First-principles data

MgZnSn2As4 in I-4 by r²SCAN → density 4.92 g/cm³, energy above competing phases 7 meV/atom, cohesive energy 2.96 eV/atom
Cu2GaBO4 in I-4, (102) surface by r²SCAN → surface energy 0.8 J/m²